Simulation summary

SrZn2P2 (space group P-3m1) by r2SCAN => net spin moment 0.00 μ_B/atom